Within DFT-LDA, As replacing Ge (site 1 of 3) in Si8C5Ge3 in Cm (1 out of 6) is found to have a density of states within about 0.4 eV of the Fermi level of 0.136 states/eV per atom. Within SevenNet-l3i5 (machine-learned potential), In6Ga2PtO8 in Fm-3m is found to have a volume of 15 Å³ per atom. Within HSE06 hybrid DFT, a slab model of the (110) surface of IrNiCuAl (roughly 8 Å in thickness, outermost Al sites occupied by Ga) is found to have a density of states within about 0.2 eV of the Fermi level of 0.349 states/eV per atom. Within DFT (PBEsol), a neutral vacant As site (next to 6 Fe and 3 Ni) in FeNiAs in P31m (27-atom cell, μi = μi(pure element)) (remark: not the ground state) is found to have a formation energy of 2.1 eV. Ti2Ta2Ru3Cu (11-20) in R3m (thickness t = 4.4 Å) was studied in DFT (PBEsol), where its surface energy equals 2.3 J/m². The (001) surface of MgCuP in P4/nmm (6.1 Å film) was studied in DFT-LDA (remark: doubtful: it includes the strain energy of another functional's geometry), where its surface energy equals 0.9 J/m². CsKMg2Sb2 in P4mm was studied in HSE06 hybrid DFT, where its bulk modulus equals 18 GPa. Within HSE06 hybrid DFT, a slab model of the (001) surface of CaNiIn2 (roughly 8 Å in thickness, outermost In sites occupied by Cd) is found to have a work function of 3.9 eV. Within optPBE-vdW, marcasite-type ruthenium dinitride (001) (thickness t = 5.3 Å) is found to have a surface energy of 1.6 J/m². Mg2Cd4Zn2PTe7 in Cm (short dopant–dopant distance) was studied in r2SCAN meta-GGA, where its shortest distance between the two P atoms equals 4.099 Å. A slab model of the (110) surface of SnAs (tin arsenide) (roughly 12 Å in thickness, outermost Sn sites occupied by Al) was studied in DFT (PBEsol), where its mean distance to the nearest neighbour equals 2.654 Å, its height between the outermost atoms equals 10.01 Å and its distance from a replaced site to the nearest atom of the rest of the film equals 2.496 Å. Ti5Pd in P4/mmm was studied in DFT (PBEsol), where its lowest optical phonon at the zone centre (negative if imaginary) equals 89.29 cm⁻¹. F replacing O in pyrite-type iridium dioxide (1 out of 16) was studied in DFT-LDA (remark: doubtful: it includes the strain energy of another functional's geometry), where its substitution energy equals 0.5 eV. MnP-type rhodium monoarsenide was studied in HSE06 hybrid DFT, where its density of states within about 0.2 eV of the Fermi level equals 0.291 states/eV per atom. Within DFT-LDA, Zn substituting for Ag in Ag3AsO4 in P-43n (1 in 12) is found to have a density of states within about 0.4 eV of the Fermi level of 0.054 states/eV per atom. Ba3Al4 (010) in Immm (thickness t = 12.7 Å) was studied in HSE06 hybrid DFT, where its density of states within about 0.2 eV of the Fermi level equals 0.668 states/eV per atom. Li2O (lithia) in P42/mnm was studied in evGW0@PBEsol, where its theoretical smallest direct gap equals 5.923 eV. Within DFT (PBEsol), Sc6AgTe2 (10-10) in P-62m (thickness t = 13.5 Å) is found to have a work function of 3.5 eV. Within HSE06 hybrid DFT, Sc4NiCu2Ga in R-3m is found to have a density of states within about 0.2 eV of the Fermi level of 0.558 states/eV per atom. A neutral Cd vacancy (next to 2 S, 1 Se and 1 Te) in Cd6S2Se3Te in P31m (36-atom cell) was studied in r²SCAN+D3(BJ)-ATM (remark: doubtful: the moment doesn't fit the electron count, so bands are partly filled on this k-mesh), where its net spin moment of the cell equals 1.25 μB and its largest spin moment on one atom equals 0.438 μB. Within BEEF-vdW, Ir2RhGa4 in I4/mmm is found to have a density of states within about 0.4 eV of the Fermi level of 0.442 states/eV per atom. Pb6SnS3Se4 in P1 was studied in DFT (PBEsol), where its theoretical gap between filled and empty levels equals 0.000 eV. Within r²SCAN+rVV10, a neutral vacant vanadium site (site 3 of 7) in V15Co in Cmmm (32-atom supercell, Co-rich conditions) is found to have a formation energy of 2.3 eV. Within MACE-MPA-0 (machine-learned potential), Mg2Cd2S3Se in Pmmm is found to have a transverse speed of sound in a polycrystal of 2.807 km/s and an elastic Debye temperature of 341.6 K. Within SCAN, Au substituting for Pd (site 2 of 2) in Pd2Al in Pnma (1 in 16) is found to have a density of states within about 0.4 eV of the Fermi level of 0.337 states/eV per atom. Within DFT (PBEsol), a neutral C vacancy (next to 3 Mo and 3 Ta) in Ta2WMoC4 in P3m1 (32-atom cell, from the pure elements) is found to have a formation energy of 1.5 eV. Within r2SCAN meta-GGA, K3NbO2S2 (110) in Fmm2 (thickness t = 6.9 Å) is found to have an electron affinity of 1.8 eV. Within r²SCAN+rVV10, Ti2Mo6Al (110) in C2/m (thickness t = 8.3 Å) is found to have a density of states within about 0.2 eV of the Fermi level of 0.951 states/eV per atom. Within revTPSS, Re4CrSi3 in I4/mcm is found to have a density of states within about 0.4 eV of the Fermi level of 0.790 states/eV per atom. N replacing O (4-fold site) in KCrS2O8 in P-3 (1 out of 24) was studied in HSE06 hybrid DFT (remark: doubtful), where its theoretical widest gap near the Fermi level equals 2.334 eV, its theoretical gap between filled and empty levels equals 1.865 eV, its net spin moment of the cell equals 8 μB and its largest spin moment on one atom equals 2.849 μB. Within r²SCAN+D3(BJ), Li4BaBi2 in R-3m is found to have a mean electron effective mass of 0.38 electron masses. NiF5 in C2/c was studied in rev-vdW-DF2, where its volume equals 11 Å³ per atom.